Calculated properties

According to r2SCAN, ordered Ge0.5Si0.5 [C2/m, no. 12] has an energy of formation of 0.06 eV per atom.

According to r2SCAN+U, Rb2TlNp2O7 [P-1, no. 2] has a mean Bader basin volume (Rb) of 26.0 Å³, a mean Bader basin volume (Tl) of 25.1 Å³, a mean Bader basin volume (Np) of 14.6 Å³ and a mean Bader basin volume (O) of 15.1 Å³.

According to r2SCAN, Ti2Ta4Ge3C3 [C2/c, no. 15] has a calculated band gap with spin-orbit coupling of 0.00 eV.

At the r2SCAN level, BaCoZn2Ga [P4/mmm, no. 123] shows a colour CIELAB (L*) of 76, a colour CIELAB (a*) of -1, a colour CIELAB (b*) of -1 and a colour CIELAB (C*) of 1.